crystal, space group, functional, result
orthorhombic InGa2AlSb4, "Ima2, #46", LDA, mean bond length at the In site for 4-fold coordination 2.760 angstrom
monoclinic Al3In3P4As2, "Cm, #8", PBEsol, mean bond length at the In site for 4-fold coordination 2.553 angstrom; mean bond length at the Al site for 4-fold coordination 2.419 angstrom